DFT results

C6H4Br2O2Se (Pc), P = 2 GPa / MS-B86bl (remark: doubtful) / hole effective mass m_h* harmonically averaged over directions 4.082 m_0
Cs2YScTe4 (P-3m1) / DFT-PBEsol / hole effective mass m_h* harmonically averaged over directions 0.367 m_0 / Hill shear modulus 17.52 GPa / Hill-averaged Young's modulus 44.14 GPa / stiffness matrix element C11 48.80 GPa / stiffness matrix element C12 19.41 GPa